Simulation summary

Crystal	System	Method	Remark	¹⁷O quadrupolar coupling constant C_Q [MHz]	Electric field gradient asymmetry parameter
amorphous InGaZnO4	O atom (bonded to 3 In and 1 Zn; 2.73 Å from the defect) at interstitial H (charge +1; as a hydroxyl; nearest metals Ga at 2.4 Å, Ga at 2.5 Å, In at 2.5 Å, In at 2.6 Å and Zn at 3.3 Å)	r2SCAN	such values missed their lab check; a learned potential made the glass; the sign means little, as η is near 1	1.83	0.93